Within r2SCAN+rVV10, SiHMe3 adsorbed on bare Si(100), with buckled dimers (p(2×2)) (undissociated, 0.85 molecules/nm²) is found to have a surface deformation energy of 0.11 eV, an E$_{def}$(adsorbate) of 0.18 eV, an E$_{int}$ between the deformed adsorbate and surface of -1.18 eV and a dispersion component of the adsorption energy from the nonlocal correlation functional of -0.29 eV.